compound	space group	case	functional	remark	result
the reaction Rh(EtCp)(cod)* → Rh(cyclo[CH2CH2CHCHCH2CHCHCH])(EtCp)* + H* on Rh(211)	-	cod: 1,5-cyclooctadiene	RPBE//rev-vdW-DF2	an adsorbate's ring lies on the surface, and has nearly left its metal; the reactant is unbound in this method, so this means little	intrinsic activation energy of the surface step, from the adsorbed reactant 0.51 eV
hydroxylated anatase TiO₂(001) surface (4.7 terminal OH/nm²)	-	I atom (in I3Ti; bonded to Ti; accepting an H bond from O; one of 3 alike) of the adsorbed product of the step O-H* + TiI4 → O-TiI3* + HI, coverage 0.78 × 10¹⁴ cm⁻²	HSE06 ΔSCF on r2SCAN+rVV10 geometries	not checked against measurements; the real surface's full reconstruction is left out; the product may have lower forms	core-level I 3d5/2 binding-energy shift (relative to I bonded to Ti in gaseous titanium tetraiodide) -1.77 eV
Si₅₂N₅₆H₁₆ model of Si-rich a-SiN:H with 13% hydrogen content	-	reaction Si-H + HBr → Si-Br + H2 of one molecule with one Si-H bond, 1.48 Å bond taken as typical, attacked Si (1 H, 2 N, 1 Si), leaving H (1 Si)	r2SCAN on r2SCAN+rVV10 geometries	the same calculation in r2SCAN+rVV10 missed its lab check on reaction energies; the glass is a bond-switching model	E(reacted glass) + E(gas-phase by-product) − E(pristine glass) − E(gas-phase reactant) 0.16 eV
bilayer of MoSiGeN4 (N-Ge-N-Mo-N-Si-N from the bottom) on WSi2N4 in AbBcBbA CaAbAaC stacking	-	anion positions in capital letters, lowest plane first, strained to remove the lattice mismatch	rev-vdW-DF2	not checked against measurements	Ev vs. top-surface vacuum level -4.795 eV; conduction band edge with respect to the vacuum level above the slab -3.952 eV
a-In–Ga–Zn–O with cation ratio In:Ga:Zn = 3:1:2	-	O atom (bonded to 2 In and 2 Zn; 2.80 Å from the defect) at interstitial H (charge +1; as a hydroxyl; nearest metals Zn at 2.5 Å, In at 2.5 Å, In at 2.8 Å, In at 2.9 Å and Ga at 2.9 Å)	r²SCAN	such values missed their lab check; a learned potential made the glass	oxygen-17 quadrupolar coupling C_Q 2.34 MHz; ηQ 0.57
Pt(111)-(2×2) with 0.25 ML of O in fcc sites	-	C atom (in C9H9O3Ru; bonded to 3 C and Ru; one of 2 alike) of the adsorbed product of the step Ru(dmbd)(CO)3 → C9H9O3Ru* + H* (Ru(dmbd)(CO)3 dissociates at a C-H bond of one of the diene's methyls; dmbd = 2,3-dimethylbutadiene), coverage 0.94 × 10¹⁴ cm⁻²	RPBE ΔSCF on r2SCAN+rVV10 geometries	not checked against measurements; the program warned about the relaxation's electronic state; the product may have lower forms	core-level C 1s binding-energy shift (relative to C bonded to 3 C and Ru in gaseous Ru(dmbd)(CO)3, after adding the adsorbate-free surface's work function) -1.27 eV
diamond-cubic Ge	Fd-3m	V_{Ge}-Hᵢ complex, at the measured lattice, charge -2, spin 1/2, about Cs symmetry, nucleus: Ge with 3 Ge at 2.47 to 2.54 Å and 1 H at 2.64 Å, with the most spin, mean of 2 alike	PBEsol on HSE06 geometries	probably depends on the cell's size; sensitive to the k-mesh	net spin within the atom's Voronoi cell 0.108 electrons
Si at the Σ11 (332)[1-10] symmetric tilt grain boundary in bcc W	-	substituting for W, 4.25 solute atoms per nm²	r2SCAN + Landauer transport	this method missed its lab check on pure metals' clean boundaries; may not be converged	ΔγGB (specific resistance change from the clean GB) -0.41 fΩ m²; areal resistance 1.34 fΩ m²; average electron reflection coefficient 52.8 %; Landauer conductance per unit area 0.3955 ×10¹⁵ S/m²